Calculated properties

Q: What does DD-PBE0 on HSE06 geometries give for Co on Ga's site in zinc-blende GaAs [F-43m] (charge -1, spin 3/2, about Td symmetry, nucleus: As with 4 Ga at 2.45 to 2.46 Å, 6.18 Å from the atom with the most spin, mean of 12 alike) (remark: the isotropic part lacks core polarization)?
A: The isotropic ⁷⁵As hyperfine coupling a is 8.18 MHz and the axial ⁷⁵As hyperfine coupling b (A∥ = a + 2b) is 1.30 MHz.